crystal, case, theory, shortest bond from adsorbate N to surface Ru [Å], shortest bond from adsorbate Hf to surface O [Å], largest change in Hf-N bond length on adsorption [Å], largest change in C-N bond length on adsorption [Å], largest change in C-H bond length on adsorption [Å]
"Hf(NMe2)4 adsorbed on Ru(0001), with a quarter layer of O in hcp hollows (2×2)", molecularly adsorbed at 0.99 per nm², r2SCAN+rVV10, 2.25, 2.17, 0.340, 0.032, -0.010